DFT results

Task: estimate the PBEsol on r2SCAN+rVV10 geometries result for Y in place of Zr paired with a vacancy of O at the 180° domain wall on (010) in polar orthorhombic (Pca21) ZrO2 (with the tetragonal pattern reversed and the polar layers in register, which is locally Pbca, charge +1, defect at (0, 0, 0) and (-0.25, -0.25, -0.25) of the non-polar parent's cell, 3-fold O site, one defect per 54 Å² of wall, wall moving with oxygen crossing the cation plane) (remark: not checked against measurements).
Answer: activation energy for motion of an equal area of pristine domain wall 0.650 eV

Q: What does LDA on r2SCAN+rVV10 geometries give for an O-site vacancy at the (100)-plane 180° domain wall in Pca2₁ orthorhombic ZrO2 (with the tetragonal pattern reversed and the polar layers in register, charge +2, defect at (0.25, 0.25, 0.25) of the non-polar parent's cell, 4-fold O site, one defect per 51 Å² of wall, wall moving with oxygen crossing the cation plane) (remark: not checked against measurements)?
A: The activation energy for motion of an equal area of pristine domain wall is 0.103 eV.